First-principles data

amorphous HfO2 with 6.7 OH/nm², reaction C5H9O2* + H2O → tBuCOOH + OH* at a full inhibitor layer of pivalic acid (bound by tBuCOOH + OH* → C5H9O2* + H2O; 3.3 per nm²), A = 1.19 nm² per cell by r²SCAN+rVV10 (remark: one patch of a glass that a learned potential made) -> O-Hf interatomic distance at the TS geometry (shorter of two bonds broken in the reaction) 2.17 angstrom, longer of the two scissile O–Hf bond lengths in the TS geometry 3.57 angstrom, lower bound on ν_imag of the transition state 614 cm⁻¹, zero-point energy of the transition state less that of the separated reactants -0.02 eV